First-principles data

Crystal; Symmetry; Method; Result
Sc3P2Te; P63/mmc; r²SCAN; "electron phonon coupling lambda 0.13; three lowest branches share of lambda 4 %; superconducting temperature 0.00 K; superconducting temperature anisotropic 0.00 K; Sommerfeld coefficient with phonon enhancement 4.3 mJ/(K² mol of formula units); states of both spins at Fermi level 0.27 per eV per atom"
ErZnGa; No. 186; r²SCAN; "electron phonon coupling lambda 0.10; three lowest branches share of lambda 17 %; superconducting temperature without 4f moments 0.00 K; superconducting temperature anisotropic without 4f moments 0.00 K; Sommerfeld coefficient with phonon enhancement 0.87 mJ/(K² mol of formula units); states of both spins at Fermi level 0.11 per eV per atom"